DFT results

With PBEsol, we obtain for LiAgCu [Imm2] (on the lattice of AuAgCu) (remark: doubtful) a mean Fermi velocity of 8.891 10⁵ m/s. With r2SCAN-L, we obtain for Ni₂AuIn [P4/mmm] (remark: doubtful) a mean Fermi velocity of 3.704 10⁵ m/s. Calculations on NiAs-type ScTe [P63/mmc] (+2% uniaxial strain along [1-100]) with r2SCAN (remark: doubtful) yield a mean Fermi velocity of 2.848 10⁵ m/s. Calculations on LaSn₂Sb [P4/mmm] with r2SCAN+SOC (remark: doubtful) yield a mean Fermi velocity of 6.930 10⁵ m/s. Calculations on VWTaRu [F-43m] with OFR2 (remark: doubtful) yield a mean Fermi velocity of 3.026 10⁵ m/s. Calculations on MoAl [Fd3̄m] with AM05 (remark: doubtful) yield a mean Fermi velocity of 4.569 10⁵ m/s. With PBEsol, we obtain for RhPt₂Zn [Cmmm] (-4.5% biaxial strain in the (001) plane) a mean Fermi velocity of 4.627 10⁵ m/s, an energy relative to the unstrained cell of 79.64 meV/atom and a mean in-plane stress, positive in tension of -18.55 GPa. Calculations on Y₂InS [R3̄m] (on the lattice of Sc2InS) with LDA (VWN) (remark: doubtful) yield a mean Fermi velocity of 4.265 10⁵ m/s.